DFT results

The (001) surface of Sc4FeTe (space group C2/c) (10.1 Å film) was studied in r2SCAN, where its specific surface energy equals 1.35 J m-2. Within PBEsol, the (0 0 1) face of Al6 Co3 Ni2 Rh1 (space group #12) (18.3 Å thin film) is found to have an electronic DOS in a window of about ±0.2 eV centered on the Fermi energy of 0.571 states/eV per atom, a spin polarization near the Fermi level of 2.94 % and a largest atomic spin magnetic moment of 0.200 Bohr magnetons. Within HSE06, Cu1 Ni2 (space group #15) (remark: doubtful: the cells may be in different spin or electronic states, so their differences needn't come from the stated change) is found to have an electronic DOS in a window of about ±0.2 eV centered on the Fermi energy of 0.306 states/eV per atom, a spin polarization near the Fermi level of -23.67 % and a largest atomic spin magnetic moment of 0.925 Bohr magnetons. The (0 0 1) face of Hf2 N2 Ti1 (space group #12) (22.5 Å thin film) was studied in PBEsol, where its electronic DOS in a window of about ±0.2 eV centered on the Fermi energy equals 0.517 states/eV per atom. As substituting for Se in 2H-NbSe2 (space group P63/mmc) (1 in 16) was studied in HSE06+D3(BJ) (remark: doubtful: it includes the strain energy of another functional's geometry), where its substitution energy equals 1.67 eV. Phosphorus on the carbon site in C1 Hf1 N2 Zr2 (space group #139) (1 in every 5 substituted) was studied in HSE06, where its electronic DOS in a window of about ±0.4 eV centered on the Fermi energy equals 0.239 states/eV per atom. Au3 Ba1 In2 Tl1 (space group #6) was studied in PBEsol, where its calculated energy gap equals 0.00 eV. Within vdW-DF2, a neutral hafnium interstitial in Hf1 Pt4 Sb4 Zr2 (space group #121) (33-site supercell, all Δμ = 0 relative to the elemental phases) (remark: doubtful: it includes the strain energy of another functional's geometry) is found to have an E_form of 1.97 eV. SbSeCl (space group P21/m) was studied in rVV10, where its Hill-averaged shear modulus GH equals 11.31 GPa, its Hill-averaged Young's modulus equals 29.33 GPa and its isotropic Poisson ratio (VRH) equals 0.297. Within PBEsol, the (1 1 0) face of Co1 K2 Pd2 S4 (space group #69) (5.3 Å thin film) is found to have an electron work function of 3.23 eV. A (110) film of Ta8Zn (about 14 Å thick, with Zr for the outermost Ta) was studied in HSE06, where its electron work function equals 4.53 eV. Within SCAN+rVV10, a neutral indium vacancy (site 5 of 5) in ordered InP0.4As0.6 (space group #8) (30-site supercell, all Δμ = 0 relative to the elemental phases) (remark: doubtful: it includes the strain energy of another functional's geometry) is found to have an E_form of 3.86 eV. A neutral tin vacancy in Mn1 Rh1 Sn1 Ti1 (space group #216) (32-site supercell) was studied in rev-vdW-DF2 (remark: doubtful: the moment doesn't fit the electron count, so bands are partly filled on this k-mesh), where its total magnetization of the cell equals 3.78 Bohr magnetons and its largest atomic spin magnetic moment equals 1.147 Bohr magnetons. The (0 1 0) face of Mo3 Ta3 W2 (space group #71) (11.2 Å thin film) was studied in LDA (remark: doubtful), where its electronic DOS in a window of about ±0.2 eV centered on the Fermi energy equals 0.610 states/eV per atom. The (11-20) face of Co2 Ir1 Ni1 (space group #187) (3.9 Å thin film) was studied in r2SCAN, where its specific surface energy equals 2.53 J m-2. Within HSE06, beryllium on the tellurium site in gamma-tellurium(IV) oxide (space group #19) (1 in every 8 substituted) is found to have a calculated maximum gap around the Fermi energy of 4.178 eV and a calculated electronic gap between occupied and empty levels of 4.178 eV. In experiments on undoped TeO2 (amorphous), the optical gap is 3.37 eV.